Simulation summary

When Mg3NF3 (100) [Pm-3m] covered by platinum diarsenide (100) [Pa-3] is calculated with r2SCAN+rVV10 with HSE06 band edges, the valence offset (film less substrate) is 2.75 eV and the conduction offset (film less substrate) is -2.09 eV.
When Rb2LiVO4 (Cmc21) (at 300 K) is calculated with DFT-r2SCAN, the lattice thermal conductivity (a) is 1.2 W/(m K), the lattice thermal conductivity (b) is 0.72 W/(m K) and the lattice thermal conductivity (c) is 0.97 W/(m K).
When orthorhombic Al2PdPt2ZnZr3 (Amm2, orthorhombic) is calculated with DFT-r2SCAN, the field gradient Vzz (Pt) is 39.5 ×10²¹ V/m² and the field gradient's asymmetry (Pt) is 0.07.
We ran DFT-HSE06 on Pd on Ti's site in amorphous TiO2 (mean over sites) (remark: this method missed its lab check; a learned potential made the glass) and found that its vertical level above valence band (charge -1 to 0) is 0.77 eV and its vertical level below conduction band (charge -1 to 0) is 3.47 eV.
When orthorhombic Au2Ba3Ga2 (Immm, orthorhombic) is calculated with DFT-r2SCAN, the field gradient Vzz (Au) is -29.1 ×10²¹ V/m², the field gradient's asymmetry (Au) is 0.40, the quadrupole coupling size (Au) is 385 MHz and the highest NQR line (Au) is 198 MHz.
When amorphous Fe56Zr15B20P9 is calculated with DFT-r2SCAN (remark: a learned potential made the glass; the density missed its lab check), the mean coordination by solid-angle shells is 11.495 and the mean bond length by solid-angle shells is 2.549 Å.
We ran DFT-HSE06 on a nearest-neighbor Ta_Mo–H_i pair in molybdenite (molybdenum disulfide) (P6_3/mmc, hexagonal) and found that its binding energy (positive if they attract) (Fermi level at the valence band's top) is 0.52 eV, its binding energy (positive if they attract) (Fermi level at mid-gap) is 0.52 eV and its binding energy (positive if they attract) (Fermi level at the conduction band's bottom) is -0.08 eV.
We ran r2SCAN with hybrid band edges on a film of amorphous Ti0.9B0.1O1.19N0.51 on gallium nitride (remark: a learned potential made the glass; this method failed a lab check: barrier for electrons) and found that its electron barrier is 0.291 eV.
When F_Se in orthorhombic MoSe4W (Cmm2, orthorhombic) (site multiplicity 4, Wyckoff letter e, coordinates 0 0.12 0.33) is calculated with DFT-HSE06, the transition level above valence band (0/-1) is 1.26 eV and the transition level below conduction band (0/-1) is 0.24 eV.
We ran HSE06+SOC on monoclinic bismuth selenide (Bi2Se3) (P2_1/m, monoclinic) and found that its undoped conductivity over relaxation time (300 K) is 1.6e-05 ×10¹⁸ per Ω m s.
We ran DFT-r2SCAN on the Mössbauer hyperfine parameters of 197Au in orthorhombic AuRh6Ti5 (Immm, orthorhombic) and found that its quadrupole splitting (Au) is -0.50 mm/s, its field gradient Vzz (Au) is -4.41 ×10²¹ V/m² and its field gradient's asymmetry (Au) is 0.63.
We ran r2SCAN with HSE06 band edges on N on O's site in BaNbSbO6 (P-31c) (in the growth that favours it most) and found that its formation energy with Fermi level at valence band top (charge +2) is 0.37 eV.